GGA-PBE predicts that Zn substituting for Si in Ni3Si in Pm-3m (1 in 8) (remark: doubtful) has a density of states N(E) averaged over approximately E_F ± 0.4 eV of 0.643 states/eV per atom, a spin polarisation near the Fermi level of -8.73 % and a total spin moment m_s of the cell of 1.347 μB.

GGA-PBE predicts that substitutional zinc (site 1 of 2) in Ge in P6₃/mmc (1 in 36) has a density of states N(E) averaged over approximately E_F ± 0.4 eV of 0.466 states/eV per atom.

AM05 gives hexagonal ReB2 in P63/mmc a density of states N(E) averaged over approximately E_F ± 0.4 eV of 0.219 states/eV per atom.

DFT-LDA predicts that a neutral molybdenum vacancy in MoGeSi in I4mm (27-atom cell) has a density of states N(E) averaged over approximately E_F ± 0.4 eV of 0.178 states/eV per atom.

GGA-PBEsol gives a (112̄0)-oriented surface of nickeline (NiAs) in P6₃/mmc (7.3 Å film) a density of states N(E) averaged over approximately E_F ± 0.4 eV of 0.614 states/eV per atom.

r²SCAN predicts that NbHfC₂ in R3̄m has a density of states N(E) averaged over approximately E_F ± 0.4 eV of 0.292 states/eV per atom.

GGA-PBEsol predicts that K in Fm-3m has a density of states N(E) averaged over approximately E_F ± 0.4 eV of 0.795 states/eV per atom, a Drude plasma energy ħω_p averaged over directions of 4.228 eV and a direction-averaged resistivity scaling figure of merit (ρ_0λ) of 21.81 10⁻¹⁶ Ω m². In the lab, K (bcc, Im-3m) shows a plasma energy of 3.72 eV (optical).

WC predicts that Co₂Fe₅ in Fmmm (under +1.2% of biaxial strain in the (001) plane ({110} on the underlying cubic axes)) has a density of states N(E) averaged over approximately E_F ± 0.4 eV of 0.877 states/eV per atom, a spin polarisation near the Fermi level of -33.50 % and a highest spin moment of any atom of 2.663 μB.